Computed values

amorphous InGaO_x (In/Ga = 1/1), In atom (bonded to 6 O at 2.10 to 2.32 Å), defect-free, quenched sample 2; LAK on r2SCAN geometries (remark: such values missed their lab check, which had only other elements; a learned potential made the glass); quadrupole coupling C_Q of ¹¹⁵In: 172 MHz
amorphous indium gallium zinc oxide with an atomic ratio of In:Ga:Zn = 2:1:1, In atom (bonded to 6 O; 3.83 Å from the defect) at an O vacancy (charge +2; the missing O was bonded to 1 In, 1 Ga and 2 Zn; nearest metals Zn at 1.9 Å, Ga at 2.0 Å, In at 2.0 Å, Zn at 2.7 Å and Zn at 3.7 Å); HSE06 on r2SCAN geometries (remark: such values missed their lab check, which had only other elements; a learned potential made the glass; includes a lasting rearrangement of the glass); quadrupole coupling C_Q of ¹¹⁵In: 179 MHz
amorphous In2O3, In atom (bonded to 5 O; to 6 O without the defect; 3.00 Å from the defect) at interstitial H (charge -1; as a hydroxyl; nearest metals In at 2.6 Å, In at 2.7 Å, In at 3.0 Å, In at 3.1 Å and In at 3.2 Å); HSE06 on r2SCAN geometries (remark: such values missed their lab check, which had only other elements; a learned potential made the glass; it may ionize in a larger cell; metals trap two of the electrons, and in HSE06 such forms are almost never as stable as charge +1; includes a lasting rearrangement of the glass; the sign means little, as η is near 1); quadrupole coupling C_Q of ¹¹⁵In: -279 MHz
amorphous indium gallium zinc oxide with an atomic ratio of In:Ga:Zn = 10:1:1, In atom (bonded to 5 O at 1.99 to 2.26 Å), defect-free, quenched sample 4; HSE06 on r2SCAN geometries (remark: such values missed their lab check, which had only other elements; a learned potential made the glass); quadrupole coupling C_Q of ¹¹⁵In: -279 MHz
amorphous In-Ga-Zn oxide (In:Ga:Zn = 2:1:2), In atom (bonded to 5 O at 2.04 to 2.26 Å), defect-free, quenched sample 3; r2SCAN with semicore states (remark: such values missed their lab check, which had only other elements; a learned potential made the glass); quadrupole coupling C_Q of ¹¹⁵In: 336 MHz
amorphous InGaZnO4, In atom (bonded to 6 O; 3.62 Å from the defect) at interstitial H (charge -1; as H on metal; nearest metals Zn at 1.7 Å, Zn at 1.7 Å, In at 2.6 Å, Ga at 3.3 Å and Zn at 3.3 Å); LAK on r2SCAN geometries (remark: such values missed their lab check, which had only other elements; a learned potential made the glass; usually not the lowest form at this charge); quadrupole coupling C_Q of ¹¹⁵In: 107 MHz
amorphous In-Ga oxide (In:Ga = 2:1), In atom (bonded to 6 O; 3.96 Å from the defect) at an O vacancy holding one H (charge +1; as H on metal; the missing O was bonded to 2 In and 1 Ga; nearest metals Ga at 1.9 Å, In at 2.0 Å, In at 2.1 Å, Ga at 3.4 Å and In at 3.6 Å); DFT-r2SCAN (remark: such values missed their lab check, which had only other elements; a learned potential made the glass); quadrupole coupling C_Q of ¹¹⁵In: -237 MHz; field-gradient asymmetry η: 0.69
amorphous InZnO_x (In/Zn = 5/1), In atom (bonded to 6 O; 3.76 Å from the defect) at interstitial H (charge -1; as a hydroxyl; nearest metals Zn at 2.1 Å, In at 2.5 Å, In at 2.5 Å, In at 2.6 Å and In at 3.2 Å); DFT-r2SCAN (remark: such values missed their lab check, which had only other elements; a learned potential made the glass; it may ionize in a larger cell; metals trap two of the electrons, and in HSE06 such forms are almost never as stable as charge +1); quadrupole coupling C_Q of ¹¹⁵In: -189 MHz; field-gradient asymmetry η: 0.36
amorphous In-Ga-Zn oxide (In:Ga:Zn = 5:1:3), In atom (with a share of the trapped electrons; neighbours O at 2.08, 2.10 and 2.20 Å; nearest metal Zn at 2.64 Å; 3.13 Å from the defect) at interstitial H (charge -1; as a hydroxyl; nearest metals Ga at 2.4 Å, Ga at 2.5 Å, In at 2.6 Å, Zn at 3.0 Å and In at 3.1 Å); DFT-r2SCAN (remark: such values missed their lab check, which had only other elements; a learned potential made the glass; it may ionize in a larger cell; metals trap two of the electrons, and in HSE06 such forms are almost never as stable as charge +1; includes a lasting rearrangement of the glass); quadrupole coupling C_Q of ¹¹⁵In: 243 MHz; field-gradient asymmetry η: 0.59
amorphous indium gallium zinc oxide with an atomic ratio of In:Ga:Zn = 1:3:6, In atom (bonded to 5 O; 2.67 Å from the defect) at an O vacancy holding two H (charge +2; as one H on metal and a hydroxyl; the missing O was bonded to 1 Ga and 3 Zn; nearest metals Ga at 1.8 Å, Zn at 2.1 Å, Zn at 2.3 Å, Zn at 2.8 Å and Zn at 3.3 Å); LAK on r2SCAN geometries (remark: such values missed their lab check, which had only other elements; a learned potential made the glass; the structure isn't a minimum in HSE06); quadrupole coupling C_Q of ¹¹⁵In: 180 MHz
amorphous indium gallium zinc oxide with an atomic ratio of In:Ga:Zn = 4:1:1, In atom (bonded to 5 O; to 6 O without the defect; 2.82 Å from the defect) at an O vacancy (charge +2; the missing O was bonded to 3 In and 1 Ga; nearest metals In at 2.2 Å, In at 2.4 Å, Ga at 2.6 Å, In at 2.8 Å and In at 3.8 Å); DFT-r2SCAN (remark: such values missed their lab check, which had only other elements; a learned potential made the glass); quadrupole coupling C_Q of ¹¹⁵In: 197 MHz; field-gradient asymmetry η: 0.40
amorphous indium gallium zinc oxide with an atomic ratio of In:Ga:Zn = 4:2:3, In atom (bonded to 5 O at 2.09 to 2.35 Å), defect-free, quenched sample 2; DFT-r2SCAN (remark: such values missed their lab check, which had only other elements; a learned potential made the glass); quadrupole coupling C_Q of ¹¹⁵In: -175 MHz; field-gradient asymmetry η: 0.46
amorphous InGaO_x (In/Ga = 3/1), In atom (bonded to 6 O; 2.66 Å from the defect) at an O vacancy holding two H (charge +2; as one H on metal and a hydroxyl; the missing O was bonded to 1 In and 2 Ga; nearest metals In at 1.8 Å, Ga at 1.8 Å, Ga at 2.7 Å, Ga at 2.9 Å and Ga at 3.5 Å); DFT-r2SCAN (remark: such values missed their lab check, which had only other elements; a learned potential made the glass); quadrupole coupling C_Q of ¹¹⁵In: 140 MHz; field-gradient asymmetry η: 0.56
amorphous In-Ga-Zn oxide (In:Ga:Zn = 1:1:4), In atom (bonded to 6 O; 3.52 Å from the defect) at an O vacancy holding one H (charge +1; as H on metal; the missing O was bonded to 1 In, 1 Ga and 1 Zn; nearest metals In at 1.8 Å, Zn at 2.5 Å, Ga at 2.6 Å, In at 3.2 Å and Zn at 3.4 Å); HSE06 on r2SCAN geometries (remark: such values missed their lab check, which had only other elements; a learned potential made the glass); quadrupole coupling C_Q of ¹¹⁵In: -218 MHz
amorphous InGaO_x (In/Ga = 1/2), In atom (bonded to 5 O; to 6 O without the defect; 2.97 Å from the defect) at interstitial H (charge -1; as H on metal; nearest metals Ga at 1.5 Å, In at 3.0 Å, In at 3.0 Å, Ga at 3.1 Å and Ga at 3.2 Å); HSE06 on r2SCAN geometries (remark: such values missed their lab check, which had only other elements; a learned potential made the glass; usually not the lowest form at this charge); quadrupole coupling C_Q of ¹¹⁵In: -325 MHz
amorphous In-Ga-Zn oxide (In:Ga:Zn = 1:2:1), In atom (bonded to 5 O at 2.08 to 2.18 Å), defect-free, quenched sample 3; r2SCAN with semicore states (remark: such values missed their lab check, which had only other elements; a learned potential made the glass); quadrupole coupling C_Q of ¹¹⁵In: 320 MHz
amorphous InZnO_x (In/Zn = 1/1), In atom (bonded to 5 O; 3.89 Å from the defect) at an O vacancy (charge 0; the missing O was bonded to 1 In and 3 Zn; nearest metals Zn at 1.4 Å, Zn at 1.8 Å, Zn at 1.9 Å, In at 2.3 Å and Zn at 3.0 Å); LAK on r2SCAN geometries (remark: such values missed their lab check, which had only other elements; a learned potential made the glass); quadrupole coupling C_Q of ¹¹⁵In: -315 MHz
amorphous indium gallium zinc oxide with an atomic ratio of In:Ga:Zn = 3:1:1, In atom (with a share of the trapped electrons; neighbours O at 2.15 and 2.18 Å; nearest metal Zn at 2.85 Å; 1.23 Å from the defect) at an O vacancy (charge 0; the missing O was bonded to 1 In and 3 Zn; nearest metals In at 1.2 Å, Zn at 2.0 Å, Zn at 2.4 Å, Zn at 2.8 Å and Zn at 3.3 Å); HSE06 on r2SCAN geometries (remark: such values missed their lab check, which had only other elements; a learned potential made the glass; the sign means little, as η is near 1); quadrupole coupling C_Q of ¹¹⁵In: 461 MHz; field-gradient asymmetry η: 0.96
amorphous indium gallium zinc oxide with an atomic ratio of In:Ga:Zn = 2:2:1, In atom (bonded to 5 O; 3.87 Å from the defect) at interstitial H (charge -1; as H on metal; nearest metals In at 1.9 Å, In at 1.9 Å, Zn at 3.0 Å, Ga at 3.3 Å and In at 3.4 Å); DFT-r2SCAN (remark: such values missed their lab check, which had only other elements; a learned potential made the glass; usually not the lowest form at this charge); quadrupole coupling C_Q of ¹¹⁵In: 232 MHz; field-gradient asymmetry η: 0.66
amorphous InZnO_x (In/Zn = 1/3), In atom (bonded to 5 O; to 6 O without the defect; 2.46 Å from the defect) at an O vacancy holding one H (charge -1; as H on metal; the missing O was bonded to 1 In and 3 Zn; nearest metals Zn at 2.0 Å, Zn at 2.1 Å, Zn at 2.4 Å, In at 2.5 Å and Zn at 3.1 Å); HSE06 on r2SCAN geometries (remark: such values missed their lab check, which had only other elements; a learned potential made the glass; it may ionize in a larger cell; metals trap two of the electrons, and in HSE06 such forms are almost never as stable as charge +1; includes a lasting rearrangement of the glass); quadrupole coupling C_Q of ¹¹⁵In: 345 MHz
amorphous indium gallium zinc oxide with an atomic ratio of In:Ga:Zn = 3:1:2, In atom (bonded to 5 O at 2.04 to 2.24 Å), defect-free, quenched sample 4; LAK on r2SCAN geometries (remark: such values missed their lab check, which had only other elements; a learned potential made the glass); quadrupole coupling C_Q of ¹¹⁵In: 332 MHz
amorphous InZnO_x (In/Zn = 2/1), In atom (bonded to 5 O; to 6 O without the defect; 2.17 Å from the defect) at an O vacancy (charge +2; the missing O was bonded to 3 In; nearest metals In at 2.2 Å, In at 2.2 Å, In at 2.8 Å, In at 3.3 Å and In at 3.6 Å); HSE06 on r2SCAN geometries (remark: such values missed their lab check, which had only other elements; a learned potential made the glass; includes a lasting rearrangement of the glass); quadrupole coupling C_Q of ¹¹⁵In: 189 MHz
amorphous In-Ga-Zn oxide (In:Ga:Zn = 1:3:2), In atom (bonded to 6 O; 3.90 Å from the defect) at an O vacancy holding one H (charge -1; as H on metal; the missing O was bonded to 1 In, 1 Ga and 2 Zn; nearest metals Ga at 1.5 Å, Zn at 1.9 Å, Zn at 2.6 Å, In at 2.7 Å and Ga at 3.6 Å); LAK on r2SCAN geometries (remark: such values missed their lab check, which had only other elements; a learned potential made the glass; it may ionize in a larger cell; metals trap two of the electrons, and in HSE06 such forms are almost never as stable as charge +1); quadrupole coupling C_Q of ¹¹⁵In: 250 MHz